Li4ZrTiSi2O10 (space group P4mm) by HSE06 hybrid DFT (remark: doubtful: it includes the strain energy of another functional's geometry) => energy of mixing from Li2TiSiO5 and Li2ZrSiO5 in the P4/nmm structure 9.962 meV/atom